DFT results

rhombohedral EuO<sub>2</sub>Rb (space group R-3m), Eu<sub>i</sub><sup>0</sup>, 28 atoms per supercell, pure elements as reference by PET-OMat-S (machine-learned potential) → E<sub>form</sub> -0.4 eV
Cd4Zn4Se7Te (space group P3m1), Sb substituting for Se (site 7 of 7), 4.76% Sb by hybrid DFT (HSE06) (remark: doubtful) → total spin magnetic moment of the cell 0.981 Bohr magnetons
tetragonal CuTiZr (space group I4mm), (100) face, film thickness 9.2 Å by DFT-LDA (remark: doubtful: it includes the strain energy of another functional's geometry) → surface formation energy 2.3 J m-2
hexagonal GaMgPt<sub>2</sub> (space group P6<sub>3</sub>/mmc), Pt<sub>i</sub><sup>0</sup>, 32-atom supercell by DFT (PBEsol) → mean density of states in a window of roughly ±0.4 eV centred on E<sub>F</sub> 0.370 states/eV per atom
rhombohedral AgGa<sub>2</sub>Sc<sub>4</sub>Zn (space group R-3m) by DFT (r2SCAN) → lattice constant a 4.751 Å, c 23.27 Å
rhombohedral Ca<sub>3</sub>PtZn<sub>8</sub> (space group R-3m), In<sub>Zn</sub> (6-fold site), 1 of 32 replaced by BEEF-vdW (remark: doubtful: it includes the strain energy of another functional's geometry) → energy of substitution 0.3 eV
tetragonal Mo<sub>4</sub>Ta<sub>5</sub> (space group I4/mmm), (110) face, film thickness 13.6 Å by DFT (r2SCAN) → surface formation energy 2.8 J m-2
tetragonal CdMg<sub>2</sub>O<sub>5</sub>Zn<sub>2</sub> (space group I-4m2), Au<sub>Mg</sub>, 1 of 10 replaced by DFT (r2SCAN) → lattice constant a 3.320 Å, c 23.09 Å, average nearest-neighbor distance at the 4-coordinate dopant site 2.269 Å, change in cell volume per atom 0.953 %
tetragonal CrIr<sub>2</sub>Zn (space group P4/mmm), (110) face, film thickness 3.8 Å by DFT (r2SCAN) (remark: doubtful: it includes the strain energy of another functional's geometry) → surface formation energy 2.8 J m-2
monoclinic Au<sub>3</sub>CuMg (space group C2/c), Sn<sub>Mg</sub>, 1 of 6 replaced by DFT (PBEsol) → mean density of states in a window of roughly ±0.4 eV centred on E<sub>F</sub> 0.286 states/eV per atom
monoclinic Bi<sub>2</sub>F<sub>8</sub>Ni (space group C2/m), 2D form, 1L by r2SCAN+rVV10 (remark: not the ground state) → largest on-site spin moment 1.750 Bohr magnetons
CrRh5 (space group Cmmm), (010) surface, 22.4 Å film by DFT (r2SCAN) → mean density of states in a window of roughly ±0.2 eV centred on E<sub>F</sub> 1.057 states/eV per atom, spin polarization near E<sub>F</sub> 25.60 %, largest on-site spin moment 2.698 Bohr magnetons